Computed values

When a surface Ta atom (bonded to 10 Ta, and to Cl of the adsorbate; 0.1 Å above the adsorbate-free surface's top heavy atom; one of 3 alike) beside the adsorbed product of the step SiH2Cl2 → SiH2Cl* + Cl* on bare Ta(110) (coverage 0.81 per nm²) is calculated with PBEsol ΔSCF on r2SCAN+rVV10 geometries (remark: its lab check passed, but had no case like this; the product may have lower forms), the Ta 4f7/2 binding energy (referenced to the Fermi level, calibrated to one measured line) is 22.09 eV and the XPS chemical shift of Ta 4f7/2 from the substrate component is 0.53 eV.
When a surface Ta atom (bonded to 3 N, and to O of the adsorbate; level with the adsorbate-free surface's top heavy atom; one of 6 alike) beside reacted RuO4 (split into Ru (on Ta) and 4 × O (on Ta)) on bare θ-TaN(0001), ending in Ta (coverage 1.12 per nm²) is calculated with r2SCAN ΔSCF on r2SCAN+rVV10 geometries (remark: its lab check passed, but had no case like this; the surface is metastable, as it has a lower form; its calibration, in a metal, may not carry over; other products may be lower), the Ta 4f7/2 binding energy (referenced to the Fermi level, calibrated to one measured line) is 23.08 eV.